DFT results

compound; space group; system; method; result; expt.
ferroelectric LiNbO3; R3c; -; GW (G0W0@HSE06); calculated band gap 5.69 eV; band gap 4.0 eV (approximate)
Ca2AlAsO6; Fm-3m; on the lattice of Sr2AlAsO6; DFT-PBEsol; static dielectric constant 65.8; -
BiInS4; P2/c; -; hybrid DFT (HSE06); volume 24.7 Å³/atom; -
4Hb-TaS2; P63/mmc; -2.25% biaxial strain in the (11-20) plane; r2SCAN+D3(BJ); "density of states within about 0.4 eV of the Fermi level 0.495 states/eV per atom; energy relative to the unstrained cell 8.015 meV/atom; mean in-plane stress, positive in tension -3.110 GPa"; -
Ag5Ba2SSbSe5; Cm; -; DFT (r2SCAN); lowest optical phonon at the zone centre (negative if imaginary) -100.2 cm⁻¹; -
magnesium metastannate; Cmcm; -; rigid-ion Morse (force field); volume 11.0 Å³/atom; -
CuLaMg2; F-43m; -; LAK; volume 23.9 Å³/atom; -
Ag4Pd5; I4/mmm; -; SG4; volume 15.4 Å³/atom; -
AsLiOSr2; P4/mmm; -; PBEsol+D3(BJ); volume 20.0 Å³/atom; -
ScNaTe2; R3m; -; MS2; calculated smallest direct gap 1.624 eV; -
S2SbSc; P1; -; DFT (r2SCAN); volume 25.4 Å³/atom; -
HfNb; P21/m; -; DFT-PBEsol; "density of states within about 0.2 eV of the Fermi level 1.353 states/eV per atom; mean Fermi velocity 2.977 10⁵ m/s; shear modulus (Hill average) 39.13 GPa; Young's modulus (Hill average) 107.1 GPa; Drude plasma energy (mean over directions) 5.203 eV; resistivity times mean free path, ρλ (mean over directions) 7.591 10⁻¹⁶ Ω m²"; -